[WC] K2AlF6 (P-3m1): ΔHf = -2.92 eV per atom
[SevenNet-0 (machine-learned potential)] Al1 As3 B1 Ga1 (Cm, monoclinic): ΔHf = -0.16 eV per atom
[r2SCAN] Ga5SeS4 (Immm): ΔHf = -0.43 eV per atom
[SOGGA11] Zr4Ti2WBi (Amm2) (remark: doubtful: it includes the strain energy of another functional's geometry): ΔHf = -0.06 eV per atom